## LiMnCl₄ (space group #2)
r²SCAN+U+rVV10 results
mean electron effective mass: 3.30 m_e

## Na₃Cr₃MoO₈ (space group #12)
HSE06 results
sizes of the largest moments within atomic spheres (Cr): 2.48 μB
sizes of the largest moments within atomic spheres (Mo): 1.06 μB

## Y3Zn2Al7 (space group R-3m)
r2SCAN results
field gradient Vzz (Zn): -2.41 ×10²¹ V/m²
field gradient's asymmetry (Zn): 0.00
quadrupole coupling size (Zn): 7.12 MHz
highest NQR line (Zn): 2.13 MHz

## SrIrCl₆ (space group #15)
r²SCAN+rVV10 results
electrons per atom (filled shells, Ir 5d): 7.1
band centre from the Fermi level (filled shells, Ir 5d): -3.19 eV
electrons per atom (filled shells, Cl 3p): 5.4
band centre from the Fermi level (filled shells, Cl 3p): -2.87 eV

## AgBi₆O₄(PO₄)₄ (space group #2)
r2SCAN results
site moments (Ag): 0.47 μB

## Sc₁₁Fe₄Ga₉ (space group #65)
r2SCAN results
nearest neighbours (Sc–Fe): 2.62 Å
nearest neighbours (Fe–Ga): 2.64 Å
nearest neighbours (Sc–Ga): 2.83 Å

## Sn4SbTe5 (space group I4/m)
r²SCAN+rVV10 results
states at the Fermi level per eV per atom of its element (Sn 5s): 0.017
states at the Fermi level per eV per atom of its element (Sn 5p): 0.52
states at the Fermi level per eV per atom of its element (Sb 5s): 0.014
states at the Fermi level per eV per atom of its element (Sb 5p): 1.48
states at the Fermi level per eV per atom of its element (Te 5s): 0.067
states at the Fermi level per eV per atom of its element (Te 5p): 0.10

## HfNiP (space group #194)
r2SCAN results
reflectance (450 nm): 39 %
reflectance (550 nm): 43 %
reflectance (633 nm): 42 %
reflectance (650 nm): 42 %

## CaNb₂Al₄ (space group #139)
r2SCAN results
interband ε2 (0.5 eV): 47
interband ε2 (0.75 eV): 46
interband ε2 (1 eV): 31
interband ε2 (1.25 eV): 18
interband ε2 (1.5 eV): 14
interband ε2 (2 eV): 18

## Ca₃YIn₄ (space group #123)
r2SCAN results
nearest neighbours (Y–In): 3.26 Å
nearest neighbours (Ca–In): 3.31 Å

## CsBeUS₄ (space group #11)
r²SCAN+rVV10 results
mean Bader basin volume (Cs): 36.4 Å³
mean Bader basin volume (Be): 1.9 Å³
mean Bader basin volume (U): 18.2 Å³
mean Bader basin volume (S): 28.2 Å³

## Rb4RhAsCl12 (space group P4/mmm)
r²SCAN+rVV10 results
states at the Fermi level: 0.27 per eV per atom